amorphous InGaZnO4, O atom (bonded to 1 In, 1 Ga and 2 Zn; 2.84 Å from the defect) at an O vacancy holding one H (charge +1; as H on metal; the missing O was bonded to 1 In and 3 Zn; nearest metals Zn at 1.9 Å, Zn at 2.0 Å, In at 2.0 Å, Zn at 2.8 Å and Zn at 3.3 Å) / LAK on r2SCAN geometries (remark: such values missed their lab check; a learned potential made the glass; includes a lasting rearrangement of the glass) / C_Q(¹⁷O): 2.21 MHz